Computed values

rhombohedral Bi3InSe6 (bismuth indium selenide) (R3m, no. 160) by r2SCAN+D3(BJ)+SOC => ΔE_f -0.4 eV per atom
hexagonal TiNiC (titanium nickel carbide) (P-62m, no. 189) by DFT (r2SCAN) => ΔE_f -0.5 eV per atom
cubic intermetallic Li3Ga (Fm-3m, no. 225), -3.6% isotropic strain within the (110) plane by DFT (PBEsol) => average volume per atom 15 A^3/atom
trigonal CaZn2P2 (calcium zinc phosphide) (P-3m1, no. 164), (0001) in-plane biaxial strain of +3%, no out-of-plane cell relaxation by DFT (PBEsol) => strain energy per atom 18.63 meV atom⁻¹, average in-plane normal stress (+ tensile, − compressive) 5.173 GPa